ReMoS3Te (Pmn21), 2D form, 4 layers
functional: r2SCAN+D3(BJ)-ATM
theoretical energy gap: 0.00 eV

Ni4IrSc5 (P4/mmm)
functional: MACE-MPA-0 (machine-learned potential)
remark: without LO-TO splitting
highest-frequency Γ mode without LO–TO splitting: 255 cm⁻¹

Pt2Ag6Mn (Immm)
functional: PBEsol
V/N: 15.9 Å3/atom

V2NAs (P63/mmc)
functional: r2SCAN-L
near-Fermi-level density of states (DOS, window half-width ≈ 0.2 eV): 0.813 states/eV per atom

Ga2In2STe3 (R3m)
functional: r2SCAN
V/N: 26.1 Å3/atom

MgO3 (Aea2)
functional: MACE-MPA-0+D3(BJ) (machine-learned potential)
V/N: 9.7 Å3/atom

HgRb6S4 (P63mc), Tl atom occupying a Hg lattice site (Tl_Hg), 1 in 4
functional: r2SCAN+D3(BJ)-ATM
total spin magnetic moment of the cell: 1 Bohr magnetons
largest on-site spin moment: 0.176 Bohr magnetons

magnesium aluminum oxide spinel (Fd-3m), Sr atom occupying a Mg lattice site (Sr_Mg), 1 in 8
functional: r2SCAN
remark: doubtful
ΔE_sub: 2.13 eV